{"formula": "K3Na2PuO6", "sg": "C2/m", "xc": "HSE06", "calculated electronic band gap [eV]": 3.5}
{"formula": "triclinic C₁₉H₁₇NS", "sg": "No. 2", "xc": "HSE06", "calculated electronic band gap [eV]": 4.7}
{"formula": "triclinic C₆H₉BrN₄O", "sg": "No. 2", "xc": "r2SCAN+rVV10", "calculated electronic band gap [eV]": 3.5}
{"formula": "triclinic C₁₈H₃₀CdN₄O₆S₂", "sg": "No. 2", "xc": "HSE06", "calculated electronic band gap [eV]": 3.9}
{"formula": "rhombohedral Mg₂Au₄ZnAl", "sg": "No. 166", "xc": "r²SCAN", "calculated electronic band gap [eV]": 0.0}
{"formula": "monoclinic Tl₂UPuSe₄", "sg": "No. 10", "xc": "HSE06", "calculated electronic band gap [eV]": 1.3}
{"formula": "rhombohedral Ca₃GeN₃", "sg": "No. 148", "xc": "HSE06", "calculated electronic band gap [eV]": 1.2}
{"formula": "monoclinic SrPH", "sg": "No. 11", "xc": "r²SCAN", "calculated electronic band gap [eV]": 1.1}
{"formula": "tetragonal Sc₃TiCo₄", "sg": "No. 123", "xc": "r²SCAN", "calculated electronic band gap [eV]": 0.0}
{"formula": "triclinic MnC₁₂N₄H₈Se₂Cl₂", "sg": "No. 2", "xc": "r2SCAN+rVV10", "calculated electronic band gap [eV]": 1.5}
{"formula": "hexagonal PdAg", "sg": "No. 187", "xc": "r²SCAN", "calculated electronic band gap [eV]": 0.0}
{"formula": "tetragonal Yb(BH₄)₂", "sg": "No. 84", "xc": "HSE06", "calculated electronic band gap [eV]": 3.4}
{"formula": "Na2PbAt4", "sg": "Cmmm", "xc": "HSE06", "calculated electronic band gap [eV]": 2.9}
{"formula": "NaLiV2O6", "sg": "C2/c", "xc": "HSE06", "calculated electronic band gap [eV]": 4.7}
{"formula": "orthorhombic CaUO₃", "sg": "No. 51", "xc": "r2SCAN+U", "calculated electronic band gap [eV]": 1.3}
{"formula": "tetragonal SrLaNiO₄", "sg": "No. 107", "xc": "HSE06", "calculated electronic band gap [eV]": 0.0}
{"formula": "orthorhombic BaSr₃In₂", "sg": "No. 26", "xc": "r²SCAN", "calculated electronic band gap [eV]": 0.0}
{"formula": "cubic VCrMnGa", "sg": "No. 216", "xc": "HSE06", "calculated electronic band gap [eV]": 0.0}
{"formula": "trigonal KCoCdH₆", "sg": "No. 149", "xc": "r²SCAN", "calculated electronic band gap [eV]": 2.2}
{"formula": "orthorhombic RbFeF₃", "sg": "No. 65", "xc": "HSE06", "calculated electronic band gap [eV]": 4.1}
{"formula": "monoclinic KAgP₂O₆", "sg": "No. 14", "xc": "HSE06", "calculated electronic band gap [eV]": 4.8}
{"formula": "NiSnBr6", "sg": "P-31c", "xc": "HSE06", "calculated electronic band gap [eV]": 3.0}
{"formula": "La2CuTiSe5", "sg": "Cmc21", "xc": "HSE06", "calculated electronic band gap [eV]": 1.2}
{"formula": "C13H18BrClO3", "sg": "P21", "xc": "HSE06", "calculated electronic band gap [eV]": 5.4}
{"formula": "monoclinic Rb₂Tl₃InCl₆", "sg": "No. 12", "xc": "HSE06", "calculated electronic band gap [eV]": 3.2}
{"formula": "BaUTiO6", "sg": "P21/c", "xc": "HSE06", "calculated electronic band gap [eV]": 3.9}
{"formula": "tetragonal Cs₄OsO₄", "sg": "No. 87", "xc": "HSE06", "calculated electronic band gap [eV]": 2.2}
{"formula": "HfSe4Br2Cl4", "sg": "P-1", "xc": "HSE06", "calculated electronic band gap [eV]": 1.9}
{"formula": "NiSnF6·6H2O", "sg": "R-3", "xc": "HSE06", "calculated electronic band gap [eV]": 5.3}
{"formula": "triclinic Ag₂Te₂Se₃", "sg": "No. 2", "xc": "r2SCAN+rVV10", "calculated electronic band gap [eV]": 0.0}
{"formula": "monoclinic CaLaAgSe₃", "sg": "No. 11", "xc": "HSE06", "calculated electronic band gap [eV]": 1.6}
{"formula": "Mg6Se5S", "sg": "C2/m", "xc": "GW (G0W0 from r2SCAN)", "calculated electronic band gap [eV]": 3.7}